According to LDA, CoRu5W2 (space group No. 139) has a volume of 13.3 Å³ per atom. At the r2SCAN level, ordered Mg0.2Zn0.8Se0.4Te0.6 (space group No. 119) (uniaxial strain ∥ [001]: +1.2%) shows a volume of 27.0 Å³ per atom. According to r2SCAN, BaBr6Ca2 (space group No. 162) has a volume of 37.0 Å³ per atom. According to PET-MAD-S 1.6 (machine-learned potential), Ca2GeS3 (space group P-3m1) has a volume of 22.5 Å³ per atom. According to PBEsol, CaLa2Hg3 (space group P4/mmm) has a volume of 27.6 Å³ per atom. According to optPBE-vdW, AgBaMg2Zn (space group No. 107) has a volume of 26.8 Å³ per atom. At the CHGNet 0.3.0 (machine-learned potential) level, AlB3N4 (space group No. 115) (under biaxial strain of +2.4% in the (001) plane) shows a volume of 7.1 Å³ per atom. According to r2SCAN, Ba2Nb2O7 (space group No. 12) (at 8 gigapascals) has a volume of 15.1 Å³ per atom. At the LDA level, Ag3Ba2LiY2 (space group No. 107) (uniaxial strain ∥ [001]: -0.5%) shows a volume of 26.0 Å³ per atom. At the HSE06 level, In4Sn (space group No. 12) shows a volume of 26.8 Å³ per atom. At the r2SCAN level, Cu2Ni2Sn (space group No. 107) shows a volume of 12.9 Å³ per atom. At the PBEsol level, Al6As3P2Sb (space group No. 115) shows a volume of 23.0 Å³ per atom. At the r2SCAN level, Mg2PdSi2 (space group P4/mbm) shows a volume of 16.7 Å³ per atom. According to HSE06, AuMg5 (space group No. 123) has a volume of 21.4 Å³ per atom. According to HSE06+D3(BJ), MoPtS2Se2 (space group P-6m2) has a volume of 18.4 Å³ per atom. According to PBEsol, AuI7PbSn (space group No. 1) has a volume of 37.3 Å³ per atom.